Computed values

Calculations on F4GeTl2 (Fmm2) with HSE06 yield a theoretical minimum direct band gap of 3.92 eV, a bandgap calculated with spin–orbit coupling (SOC) of 3.25 eV and a theoretical SOC-corrected minimum direct gap of 3.67 eV.